Within HSE06, SnNiO3 [R3c] (remark: not the ground state) is found to have a net magnetic moment μ of 0.40 μ_B/atom. CuPtNd2 [Amm2] was studied in HSE06, where its net magnetic moment μ equals 1.69 μ_B/atom. CrRbS2 [R3m] (+2% biaxial strain parallel to (10-10)) was studied in PBEsol, where its net magnetic moment μ equals 0.75 μ_B/atom. GdYIr3Ga [R3m] (at 12 GPa) was studied in PBEsol+U, where its net magnetic moment μ equals 1.19 μ_B/atom. SiGe [P4_322] (under uniaxial strain of -1.2% in the [001] direction) was studied in HSE06, where its calculated minimum vertical band gap equals 0.871 eV. Zr2S [P6_3/mmc] (under uniaxial strain of +0.75% in the [0001] direction) was studied in PET-OMAD-S (machine-learned potential), where its elastic strain energy equals 0.505 meV per atom and its uniaxial stress σ (positive in tension) equals 1.146 GPa. RhCaCl6 [R-3m] was studied in AM05, where its density of states N(E) averaged over approximately E_F ± 0.2 eV equals 1.545 states/eV per atom. MgBeGe2P4 [I-4] was studied in r²SCAN, where its lowest ω_opt(Γ) (< 0 if imaginary) equals 124.3 1/cm, its ε_∞ (isotropic average) equals 9.219 and its orientationally averaged refractive index in the long-wavelength limit equals 3.036. Within PBEsol+D4, K2CaH3F [Immm] (-1% biaxial strain in the (001) plane) is found to have a calculated minimum vertical band gap of 3.188 eV. Within r²SCAN, Ga5As4Sb [Imm2] (cell parameters taken from Al5As4Sb) is found to have an average nearest-neighbor distance of 2.478 Å and an average Ga-site bond length (4 nearest neighbors) of 2.503 Å. MoAs2 [C2/m] (strained +4.5% in shear between [001] and [010]) was studied in HISS, where its calculated E_g equals 0.00 eV. In experiments on unstrained MoAs2 (C2/m), the band gap is 0 eV (a metal, no gap). Within HISS, MoTiW2Te8 [P-6m2] (under uniaxial strain of +1.5% in the [11-20] direction) (remark: doubtful) is found to have a calculated E_g of 0.21 eV.